[hybrid DFT (HSE06)] Sn1 Sr3 Te4 (space group Pmm2, orthorhombic), +2% uniaxial strain along [001]: longest distance from Sn to its first shell of neighbours = 3.645 Å, mean transverse strain = -0.511 %
[DFT-PBEsol] As3 Cd2 P1 Pb1 Sn1 (space group P1, triclinic), +1% biaxial strain in the (001) plane: longest distance from Sn to its first shell of neighbours = 2.633 Å, strain normal to the (001) plane = -1.213 %
[DFT (r2SCAN)] Ru6In5Sn (space group Cmmm): longest distance from Sn to its first shell of neighbours = 2.749 Å
[r²SCAN+rVV10] HfSn2S5Se (space group Cm), at 1.5 GPa: longest distance from Sn to its first shell of neighbours = 2.664 Å, change in volume = -4.448 %
[DFT (r2SCAN)] Cd1 Sn5 Te6 (space group C2/m, monoclinic), +2% biaxial strain in the (001) plane: longest distance from Sn to its first shell of neighbours = 3.247 Å, strain normal to the (001) plane = -2.084 %
[r²SCAN+rVV10] β-stannous sulfide, +0.8% uniaxial strain along [010]: longest distance from Sn to its first shell of neighbours = 2.891 Å, mean transverse strain = -0.071 %
[hybrid DFT (HSE06)] Hg2 S6 Sn1 Zn3 (space group P1, triclinic): longest distance from Sn to its first shell of neighbours = 2.944 Å
[r²SCAN+rVV10] Cd1 O2 Sn1 (space group Pmn21, orthorhombic): longest distance from Sn to its first shell of neighbours = 2.167 Å
[DFT (r2SCAN)] CdSnAs2 (space group Ama2): longest distance from Sn to its first shell of neighbours = 2.724 Å
[DFT (r2SCAN)] C3 Ge3 Si4 Sn2 (space group Pmm2, orthorhombic), +2% biaxial strain in the (010) plane: longest distance from Sn to its first shell of neighbours = 2.295 Å, strain normal to the (010) plane = -0.935 %
[DFT (r2SCAN)] ordered PbSnS1.5Te0.5 (space group Pmm2, orthorhombic), -3.6% uniaxial strain along [100]: longest distance from Sn to its first shell of neighbours = 3.335 Å, mean transverse strain = 1.433 %
[DFT (r2SCAN)] O9 Pb3 Sn1 Ti2 (space group Cm, monoclinic), -1.5% uniaxial strain along [001]: longest distance from Sn to its first shell of neighbours = 2.147 Å, mean transverse strain = 0.334 %
[DFT (r2SCAN)] Cd2SnHg3Te6 (space group Cm), at 6 GPa: longest distance from Sn to its first shell of neighbours = 3.000 Å, change in volume = -8.934 %
[DFT (r2SCAN)] Cd1 O4 Sn1 Zn1 (space group Pmma, orthorhombic), -1% uniaxial strain along [001]: longest distance from Sn to its first shell of neighbours = 2.145 Å, mean transverse strain = 0.352 %
[hybrid DFT (HSE06)] La4 O10 Pb1 Sn1 (space group P2/m, monoclinic), +1.5% uniaxial strain along [010]: longest distance from Sn to its first shell of neighbours = 2.174 Å, mean transverse strain = -0.511 %
[r²SCAN+rVV10] Pt1 S8 Sn2 Ta1 (space group P2/m, monoclinic), +1% biaxial strain in the (001) plane: longest distance from Sn to its first shell of neighbours = 2.565 Å, strain normal to the (001) plane = -0.893 %